Simulation summary

We ran EAM (force field) on TiCo7 (P-6m2) and found that its bulk modulus is 171 GPa.
When Ba4Hf3O10 (I4/mmm) is calculated with MACE-MPA-0 (machine-learned potential), the bulk modulus is 135 GPa.